When CaScCu₂Ga₂ (112̄0) (P3̄m1, #164) (slab thickness = 6.4 Å) is calculated with DFT-PBEsol, the surface energy γ is 1.54 J/m².